HSE06+D3(BJ) gives the (110) surface of zinc-blende AlAs in F-43m (8.1 Å film) an E_vac − E_VBM of 5.8 eV. Experimentally, AlAs (F-43m) has an ionisation energy of 6 eV.
PBEsol predicts that a Nb2 W5(001) slab in C2/m, #12 (15.7 Å film) has a γ_surf of 3.7 J m⁻².
LDA predicts that a Hf1 O4 Sn1(100) slab in Cmmm, #65 (10.2 Å film) has an E_vac − E_VBM of 7.6 eV.
HSE06 gives the (0001) surface of Y2O3 in R-3c (10.1 Å film) an E_vac − E_VBM of 4.5 eV.
PET-OMAD-S (machine-learned potential) gives an Ag1 Ta1 W3(010) slab in Cm, #8 (9.1 Å film) a γ_surf of 2.6 J m⁻².
PBE+D3(BJ) gives W substituting for Mo (site 2 of 2) in NbMo3Se8 in Imm2 (1 in 6) an energy of substitution of 0.3 eV.
LDA predicts that a two-dimensional crystal of Mo1 Se2 Te2 W1 in Cm, #8 (1 layer) has an EA of 3.9 eV.
r2SCAN predicts that neutral Co on the Ti site in Co1 Sb1 Ti1 in R3m, #160 (under -2% of biaxial strain in the (111) plane (on the ordered crystal's own axes), 24-atom cell) has a largest single-site spin moment (m_max) of 2.323 μB.
PBEsol gives Fe substituting for Co in B20 CoSi in P213 (1 in 16) (remark: doubtful) a net spin magnetic moment per cell of 0.000 μB and a largest single-site spin moment (m_max) of 0.002 μB.
vdW-DF-cx predicts that L10 NiPt has a ΔHf of -0.1 eV per atom. When Pt0.5Ni0.5 (alloy, Fm-3m) is measured, the formation enthalpy is -9.264 kJ/mol (298 K, solid solution, from solid Pt and Ni).
WC predicts that a neutral missing P atom in Ga1 In3 P1 Sb3 in Amm2, #38 (32-atom cell, from the pure elements) (remark: doubtful: it includes the strain energy of another functional's geometry) has a defect formation energy of 2.2 eV.
r2SCAN predicts that MgZnSiO4 in I212121 (remark: doubtful: it includes the strain energy of another functional's geometry) has a ΔHf of -2.7 eV per atom.
PBEsol gives a (100)-oriented surface of cuprostibite (Cu2Sb) (4.0 Å film) a DOS within ~0.2 eV of EF of 0.827 states/eV per atom.
PBEsol predicts that As1 Bi1 Ga1 In1 in R3m, #160 has a mean atomic volume of 30 Å³ per atom.
PBEsol gives a NiAs-type CrSb(11-20) slab (6.0 Å film) (remark: doubtful: it includes the strain energy of another functional's geometry) a γ_surf of 1.3 J m⁻².
PBEsol predicts that ScInO3 in R-3 has a mean atomic volume of 12 Å³ per atom.
PBE gives TiNbS4 in Cmmm a ΔHf of -1.1 eV per atom.
PBEsol gives a Ge1 Hf1 Si3 Ti1(100) slab in C2, #5 (6.5 Å film) a DOS within ~0.2 eV of EF of 0.590 states/eV per atom.
PBE predicts that a neutral Li interstitial defect in Ga2 P1 Sb1 in R3m, #160 (32-atom cell, from the pure elements) (remark: doubtful) has a defect formation energy of -0.1 eV.
PBE+D3(BJ) predicts that an Al3 As3 Ga1 P1(11-20) slab in R3m, #160 (4.0 Å film) has an E_vac − E_VBM of 5.5 eV.
PBE predicts that Y2ScInN4 in R-3m has a computed largest energy gap near the Fermi level of 0.815 eV and a computed E_gap (HOMO-LUMO) of 0.815 eV.
MACE-MPA-0 (machine-learned potential) predicts that a neutral native O interstitial in wurtzite MgO in P6_3mc, #186 (36-atom cell, Mg-rich) has a defect formation energy of 6.6 eV.
r2SCAN predicts that a NaCl-type SrS(110) slab (8.5 Å film) has an EA of 1.6 eV.
LDA gives an O2 Zr1(100) slab in P4_2/nmc, #137 (9.0 Å film) an EA of 2.5 eV. In experiments on O2 Zr1 (phase not stated), the electron affinity is 2.5 eV.
r2SCAN gives H2 K1 Na1 Se2 in Pm, #6 a cell length a of 4.300 angstrom, a lattice parameter b of 4.971 angstrom, a lattice parameter c of 6.551 angstrom, a theoretical density of 2.683 g/cm3, an average distance from each atom to its closest neighbor of 1.944 angstrom and a mean nearest-neighbour distance of Se of 1.470 angstrom.
PBE+D3 predicts that Cd6 S3 Se2 Te1 in Cm, #8 (remark: doubtful: it includes the strain energy of another functional's geometry) has an alloy formation enthalpy from the Cm parent compounds Cd3S2Se and Cd3Te2Se of 9.517 meV per atom.
PBE gives the (100) surface of Sr2ZrTiO6 in I4/m (8.4 Å film) (remark: doubtful: it includes the strain energy of another functional's geometry) a γ_surf of 1.0 J m⁻².
HSE06@PBE gives a Pb3 S2 Se1(110) slab in I4/mmm, #139 (6.1 Å film) an E_vac − E_VBM of 4.8 eV.
PBE+D3(BJ) gives a two-dimensional crystal of Pt1 S2 Se2 Sn1 in Pm, #6 (1 layer) a computed smallest direct gap of 1.383 eV.
r2SCAN gives a Ca1 Cl1 F1(11-20) slab in P6_3/mmc, #194 (7.8 Å film) an E_vac − E_VBM of 7.4 eV.
PET-OMat-S (machine-learned potential) gives a neutral Si vacancy in willemite-II Si3N4 in I-43d (28-atom cell, N-rich) a defect formation energy of 7.6 eV.
SevenNet-l3i5 (machine-learned potential) gives Au1 Pd1 Sn2 in P-3m1, #164 a mean atomic volume of 22 Å³ per atom.